Calculated properties

| formula | space group | functional | a-axis lattice constant [Å] | cell length c [Å] |
|---|---|---|---|---|
| Ta<sub>4</sub>GaGeC<sub>2</sub> | P-6m2 | r2SCAN | 3.180 | 12.93 |